Computed values

formula & symmetry & theory & cell volume per atom [Å³ per atom] \\
\hline
Pd2SrAsSb & I4mm, No. 107 & PBE & 22 \\
ordered WS1.5Se0.5 & P3m1, No. 156 & PET-OMat-S+D3(BJ) (machine-learned potential) & 18 \\
HfSnO4 & P21/c & PBE & 13 \\
1T-HfS2 & P-3m1, No. 164 & r2SCAN+rVV10 & 22 \\